At the ωB97M-V//r2SCAN+rVV10 level, the reaction O-H* + HfCp2Me2 → O-Hf(C5H5)2Me* + CH4 (HfCp2Me2 = bis(cyclopentadienyl)dimethylhafnium) at a full inhibitor layer of acetic acid (bound by AcOH + OH* → C2H3O2* + H2O; 3.4 per nm²), less one molecule per cell, on amorphous SiO2 surface with an OH density of 4.1 nm⁻² (1.45 nm² supercell) (remark: not checked against measurements; one patch of a glass that a learned potential made; the slab has a lower form) shows a transition-state energy (relative to the separated reactants) of -0.01 eV, an activation barrier (from the adsorbed state) of 0.87 eV, a shift of the transition-state energy by the inhibitor (inhibited less uninhibited surface, each at its best site) of 0.65 eV, a reaction energy (from the separated reactants to the adsorbed products) of -2.12 eV and a reaction energy (from the separated reactants to the separated products) of -2.36 eV.
At the r2SCAN+rVV10 level, the reaction Hf(OiPr)4 → C12H27HfO4* + H* (by C-H scission; Hf(OiPr)4 = tetraisopropoxohafnium) at a full inhibitor layer of acetic acid (bound by AcOH → C2H3O2* + ½ H2; 7.4 per nm²) on bare W(110) (1.48 nm² cell) (remark: not checked against measurements; from a constrained structure, not a true saddle; the inhibitors move aside, over an unknown barrier) shows a transition-state energy (relative to the separated reactants) of 3.34 eV, an activation barrier (from the adsorbed state) of 4.24 eV and a shift of the transition-state energy by the inhibitor (inhibited less uninhibited surface, each at its best site) of 6.70 eV.